At the DFT (PBEsol) level, InGaMgO$_4$ (R3m) (under biaxial strain of +3% in the (0001) plane, other dimensions fixed) shows a theoretical E$_g$^dir of 1.841 eV.

According to DFT (PBE), cubic CaTiO3 (Pm-3m) (remark: doubtful) has a harmonic average of the effective mass of holes over crystal directions of 1.176 m_e.

According to PET-OMAD-S (machine-learned potential), cubic SrHfO3 (Pm-3m) has a V/N of 14 A^3/atom.

At the vdW-DF level, PbWSe$_4$ (P2/m) shows a formation energy per atom of -0.3 eV/atom.